Simulation summary

| crystal | system | functional | remark | ICOHP_avg,before of retained Ir–Ir back bonds for surface Ir that ends up bonded to 1 added H [eV] | avg. ICOHP (Ir–Ir back bonds, intact), after modification, surface Ir bound to 1 added H [eV] |
|---|---|---|---|---|---|
| H/Ir(100) with 6.8 H atoms nm⁻² adsorbed on the originally clean surface | 1.18 nm² surface cell | r2SCAN+rVV10 | from a provisional projection | -1.62 | -1.53 |